Calculated properties

Compound & Symmetry & Method & Remark & Result \\
\hline
CuInTiSe3 & P21/m & hybrid DFT (HSE06) & - & calculated direct band gap 0.41 eV; calculated E$_{g}$ (with SOC) 0.26 eV; calculated min. direct gap (incl. SOC) 0.43 eV \\
Ca4HoO(BO3)3 & Cm & hybrid DFT (HSE06) & 4f levels left out & calculated direct band gap 6.24 eV \\
AlAsS$_{3}$ & C2/m, No. 12 & hybrid DFT (HSE06) & - & calculated direct band gap 2.02 eV; calculated E$_{g}$ (with SOC) 1.99 eV \\
BaP & Pbca, No. 61 & hybrid DFT (HSE06) & - & calculated direct band gap 1.32 eV; calculated E$_{g}$ (with SOC) 1.20 eV \\
Ca$_{11}$InP$_{9}$ & Iba2, No. 45 & hybrid DFT (HSE06) & - & calculated direct band gap 2.26 eV; calculated E$_{g}$ (with SOC) 2.10 eV \\
Fr$_{5}$PaO$_{5}$ & C2/m, No. 12 & hybrid DFT (HSE06) & - & calculated direct band gap 2.38 eV; calculated E$_{g}$ (with SOC) 2.15 eV; calculated min. direct gap (incl. SOC) 2.22 eV \\
CsFePuS$_{3}$ & P2$_{1}$/m, No. 11 & hybrid DFT (HSE06) & - & calculated direct band gap 1.78 eV \\
C$_{19}$H$_{16}$BrOP & P2$_{1}$, No. 4 & hybrid DFT (HSE06) & - & calculated direct band gap 4.15 eV; calculated E$_{g}$ (with SOC) 4.15 eV \\
C$_{7}$H$_{15}$NO$_{3}$ & P2$_{1}$, No. 4 & r2SCAN+rVV10 & - & calculated direct band gap 5.51 eV \\
K$_{3}$La$_{2}$PuS$_{6}$ & C2/m, No. 12 & hybrid DFT (HSE06) & - & calculated direct band gap 2.87 eV \\
FrCm(SeO$_{4}$)$_{2}$ & P$\bar{3}$, No. 147 & hybrid DFT (HSE06) & - & calculated direct band gap 5.56 eV; calculated E$_{g}$ (with SOC) 4.97 eV \\
NaLiUCl$_{6}$ & P$\bar{3}$1c, No. 163 & hybrid DFT (HSE06) & - & calculated direct band gap 3.30 eV \\
CaGe2NbO7 & C2 & hybrid DFT (HSE06) & - & calculated direct band gap 2.21 eV \\
K$_{6}$Br$_{2}$Cl$_{3}$F & C2/m, No. 12 & hybrid DFT (HSE06) & - & calculated direct band gap 5.92 eV; calculated E$_{g}$ (with SOC) 5.83 eV \\
KNa5H6 & C2/m & hybrid DFT (HSE06) & - & calculated direct band gap 4.56 eV; calculated E$_{g}$ (with SOC) 4.47 eV \\
LiTiPdGa & F$\bar{4}$3m, No. 216 & hybrid DFT (HSE06) & - & calculated direct band gap 1.67 eV; calculated E$_{g}$ (with SOC) 1.13 eV \\